First-principles data

We ran MACE-MPA-0 (machine-learned potential) on hexagonal La4P2Se3 [P-6m2, #187] and found that its E_form is -1.44 eV/atom.

We ran MACE-MPA-0 (machine-learned potential) on trigonal PdPtS2 [P-3m1, #164] and found that its E_form is -0.08 eV/atom.

When tetragonal PbGeO2 [P4/nmm, #129] is calculated with r²SCAN (remark: doubtful: it includes the strain energy of another functional's geometry), the E_form is -1.12 eV/atom.

When Cu4SiCS6 [C2] is calculated with PBEsol, the E_form is -0.13 eV/atom.